First-principles data

Task: estimate the ωB97M-V//ωB97X-D3(BJ) result for the gas-phase dissociation MnH(CO)3⁺ → Mn(CO)3 + H⁺ (remark: not checked against measurements; a ground state's spin is unsure).
Answer: dissociation energy at 0 K 9.32 eV

Task: estimate the ωB97M-V//ωB97X-D3(BJ) result for the gas-phase dissociation Zr(MeCp)2Me⁻ → Zr(MeCp)2⁻ + CH3 (remark: not checked against measurements; a ground state's spin is unsure).
Answer: dissociation energy at 0 K 2.96 eV

Task: estimate the ωB97M-V//ωB97X-D3(BJ) result for the gas-phase dissociation RuH2(CO)⁻ → RuH(CO)⁻ + H (remark: not checked against measurements; a ground state's spin is unsure).
Answer: dissociation energy at 0 K 2.85 eV

Task: estimate the ωB97M-V//ωB97X-D3(BJ) result for the gas-phase dissociation GaMeF2⁺ → GaMeF⁺ + F (remark: not checked against measurements).
Answer: dissociation energy at 0 K 1.63 eV

Q: What does ωB97M-V//ωB97X-D3(BJ) give for gas-phase Cr–Br bond cleavage in CrBr⁻ yielding Cr⁻ + Br (remark: not checked against measurements; includes a large, rough spin-orbit shift; a ground state's spin is unsure)?
A: The dissociation energy at 0 K is 3.86 eV.

Q: What does ωB97M-V//ωB97X-D3(BJ) give for the gas-phase dissociation InMe2(iBu)⁺ → InMe2 + iBu⁺ (rearranged) (remark: not checked against measurements)?
A: The dissociation energy at 0 K is 1.39 eV.

Q: What does ωB97M-V//ωB97X-D3(BJ) give for the gas-phase dissociation AcOnBu⁻ (in loosely held pieces) → nBu + OAc⁻ (parent molecule: butyl acetate) (remark: not checked against measurements; the ion is at best metastable)?
A: The dissociation energy at 0 K is 0.38 eV.

Q: What does ωB97M-V//ωB97X-D3(BJ) give for the gas-phase dissociation Mo(PhEt)(CO)2⁻ → Mo(CO)2⁻ + PhEt (PhEt: ethylbenzene) (remark: not checked against measurements)?
A: The dissociation energy at 0 K is 3.01 eV.

Task: estimate the ωB97M-V//ωB97X-D3(BJ) result for the gas-phase dissociation HfCl3(OSiMe3)⁻ → HfCl3 + OSiMe3⁻ (remark: not checked against measurements).
Answer: dissociation energy at 0 K 4.01 eV

Q: What does ωB97M-V//ωB97X-D3(BJ) give for bond cleavage in gaseous CuH₂⁻ yielding CuH⁻ and a neutral H atom (remark: not checked against measurements; the double hybrid and the other functionals disagree)?
A: The dissociation energy at 0 K is 3.48 eV.

Task: estimate the ωB97M-V//ωB97X-D3(BJ) result for the gas-phase dissociation GaH2(NMe2)⁻ → GaH2⁻ + NMe2 (remark: not checked against measurements; the ion is at best metastable).
Answer: dissociation energy at 0 K 2.17 eV

Task: estimate the ωB97M-V//ωB97X-D3(BJ) result for AsF₄⁺ → F⁺ + AsF₃ in the gas phase (remark: not checked against measurements; unsure, as CCSD(T) disagrees).
Answer: dissociation energy at 0 K 9.34 eV

Task: estimate the ωB97M-V//ωB97X-D3(BJ) result for AsHBr₂⁺ → Br⁺ + AsHBr in the gas phase (remark: not checked against measurements).
Answer: dissociation energy at 0 K 4.54 eV

Q: What does ωB97M-V//ωB97X-D3(BJ) give for OH⁻ loss from ZnF(OH)⁻ to form ZnF in the gas phase (remark: not checked against measurements)?
A: The dissociation energy at 0 K is 2.93 eV.

Q: What does ωB97M-V//ωB97X-D3(BJ) give for the SiH₂⁻ + PH₃ dissociation channel of gas-phase SiH₂(PH₃)⁻ (remark: not checked against measurements)?
A: The dissociation energy at 0 K is 0.00 eV.

Task: estimate the ωB97M-V//ωB97X-D3(BJ) result for bond cleavage in gaseous TiCl₂I⁻ yielding TiClI⁻ and a neutral Cl atom (remark: not checked against measurements; a ground state's spin is unsure).
Answer: dissociation energy at 0 K 5.28 eV